Calculated properties

scheelite-type NaO4I in I41/a, at 3 GPa by DFT-LDA → calculated direct gap E_g,dir 1.101 eV
anatase TiO2 in I41/amd, No. 141, (110) plane strained biaxially by +1%, remaining dimensions unchanged by DFT (PBEsol) → calculated direct gap E_g,dir 2.369 eV; vs observed: unstrained TiO2 (anatase, I41/amd): smallest direct gap 3.5 eV
monoclinic SnSi7 in Cm, No. 8 by WC (remark: doubtful: the gap is so narrow that the bands may be crossed or inverted) → calculated direct gap E_g,dir 0.299 eV
CuPt-ordered In2PAs, +3% equibiaxial strain in (0001) by HSE03 (remark: doubtful: the gap is so narrow that the bands may be crossed or inverted) → calculated direct gap E_g,dir 0.193 eV
tetragonal SnGeSe2 in P4mm, No. 99 by SCAN → calculated direct gap E_g,dir 0.599 eV
trigonal Zn4GeSiO8 in P3m1, No. 156 by r2SCAN meta-GGA → calculated direct gap E_g,dir 2.580 eV
trigonal In5GaP6 in P3m1, No. 156, +1.5% [0001] uniaxial strain by HSE06@PBE → calculated direct gap E_g,dir 1.179 eV
beta-GaS in P63/mmc, No. 194 by PBE+D3 → calculated direct gap E_g,dir 1.589 eV; vs observed: smallest direct gap 3.1 eV (hexagonal layered)
rhombohedral YAlS3 in R-3c, No. 167 by r2SCAN meta-GGA → calculated direct gap E_g,dir 1.800 eV
cubic Mg3ZnO4 in Pm-3m, No. 221, +1% equibiaxial strain in (001) by HSE06@PBE → calculated direct gap E_g,dir 4.732 eV
rhombohedral Li8HfO6 in R-3, No. 148, (0001) plane strained biaxially by +1.6%, remaining dimensions unchanged by HSE06@PBE → calculated direct gap E_g,dir 7.122 eV
orthorhombic Mo2SSe3 in Imm2, No. 44, +1% equibiaxial strain in (010) by r2SCAN+D3(BJ) → calculated direct gap E_g,dir 1.120 eV